Computed values

- polar orthorhombic HfO2 (space group 29) with cation-site Y at 12.5% and compensating O vacancies on 3.12% of the O sublattice, (001) film at +2% biaxial strain, one quasi-random Hf28Y4O62 cell: r2SCAN+rVV10 mean Born effective charge of Y 3.93 e, mean Born effective charge of Hf 5.12 e, mean Born effective charge of O -2.57 e
- monoclinic (P21/c) Hf0.5Zr0.5O2 with Y on 12.5% of the cation sites and F on 6.25% of the anion sites, stress-free, one quasi-random Hf14Zr14Y4O60F4 cell: r2SCAN+rVV10 mean Born effective charge of Y 3.93 e, mean Born effective charge of Hf 5.12 e, mean Born effective charge of Zr 5.17 e, mean Born effective charge of O -2.56 e, mean Born effective charge of F -1.51 e